Q: What does HSE12 give for the (001) surface plane of Nb-Mo-Pt compound Nb6Mo5Pt (Immm) (6.8 Å thin film) (remark: doubtful: it includes the strain energy of another functional's geometry)?
A: The E_surf is 3.42 J/m^2.

Task: estimate the PET-OMat-S (machine-learned potential) result for the (100) surface plane of Rb2NiCl5 (rubidium nickel chloride) (I4mm) (17.6 Å thin film).
Answer: E_surf 0.11 J/m^2

Task: estimate the r2SCAN+rVV10 result for the (101) surface plane of Ti-Ru-Ni-Al compound Ti2RuNi2Al5 (P4/mmm) (11.4 Å thin film) (remark: doubtful: it includes the strain energy of another functional's geometry).
Answer: E_surf 2.59 J/m^2

Task: estimate the DFT-HSE06 result for the (100) surface of Pd3Sn (I4/mmm) (6.1 Å film) (remark: doubtful: it includes the strain energy of another functional's geometry).
Answer: E_surf 1.34 J/m^2